DFT results

NaCaP in F-43m was studied in DFT (PBEsol) (remark: doubtful), where its hole mass (harmonic mean over directions) equals 3.347 m_e. CdZn7S6Se2 in P3m1, No. 156 was studied in AK13, where its hole mass (harmonic mean over directions) equals 0.592 m_e. Within optB88-vdW, C12O12Ru4S4 in I-43m (at 1.5 GPa) (remark: doubtful) is found to have a hole mass (harmonic mean over directions) of 4.941 m_e. Within LMBJ, 1T-PtS2 in P-3m1 (remark: doubtful) is found to have a hole mass (harmonic mean over directions) of 0.661 m_e. C4Br4S3 in P-1, No. 2 (-1.5% biaxial strain in the (010) plane) was studied in HSE06+D3 (remark: doubtful), where its hole mass (harmonic mean over directions) equals 3.486 m_e. Within r2SCAN meta-GGA, CdSiN2 in I-42d, No. 122 (+2.4% biaxial strain in the (001) plane, other dimensions held) (remark: doubtful) is found to have a hole mass (harmonic mean over directions) of 1.080 m_e. Sn3Ge2SiN8 in R3m (+1% uniaxial strain along [1-100]) was studied in DFT (PBEsol), where its hole mass (harmonic mean over directions) equals 0.648 m_e, its energy relative to the unstrained cell equals 1.079 meV/atom and its uniaxial stress, positive in tension equals 3.512 GPa. NaSbO3 in Cmcm, No. 63 (+2% uniaxial strain along [010], other dimensions held) was studied in optB88-vdW (remark: doubtful), where its hole mass (harmonic mean over directions) equals 1.653 m_e. C6H4Br2O2S in Pc, No. 7 (-2% biaxial strain in the (001) plane) was studied in r2SCAN+D3(BJ), where its hole mass (harmonic mean over directions) equals 4.146 m_e, its energy relative to the unstrained cell equals 0.736 meV/atom and its mean in-plane stress, positive in tension equals -0.445 GPa. Li2MnSiSe4 in I-42m (+2.25% biaxial strain in the (001) plane) was studied in r2SCAN meta-GGA (remark: doubtful), where its hole mass (harmonic mean over directions) equals 0.731 m_e. When unstrained Cu2O (Pn-3m) is measured, the hole mass is 0.58 m_e (cyclotron resonance). Cu2O in Pn-3m (+6.75% shear strain between [110] and [001]) was studied in BEEF-vdW, where its hole mass (harmonic mean over directions) equals 0.577 m_e, its energy relative to the unstrained cell equals 1.985 meV/atom and its shear stress equals 0.716 GPa. Within DFT (PBEsol), orthorhombic MgSiN2 in Pna21 (+1.6% uniaxial strain along [001], other dimensions held) is found to have a hole mass (harmonic mean over directions) of 1.436 m_e, an energy relative to the unstrained cell of 2.610 meV/atom and a uniaxial stress, positive in tension of 5.086 GPa. YGe3O6H3 in R3m, No. 160 (on the lattice of ScGe3O6H3) was studied in DFT (PBEsol) (remark: doubtful), where its hole mass (harmonic mean over directions) equals 2.288 m_e. Nb3TeI7 in P3m1 was studied in rev-vdW-DF2 (remark: doubtful), where its hole mass (harmonic mean over directions) equals 2.446 m_e. Within HLE16, GaBr2I in C2/m, No. 12 (at 2 GPa) (remark: doubtful) is found to have a hole mass (harmonic mean over directions) of 3.935 m_e. Within DFT (PBEsol), La2YIn3S6 in C2/m, No. 12 (+2.25% biaxial strain in the (010) plane) is found to have a hole mass (harmonic mean over directions) of 0.344 m_e, an energy relative to the unstrained cell of 6.794 meV/atom and a mean in-plane stress, positive in tension of 1.838 GPa.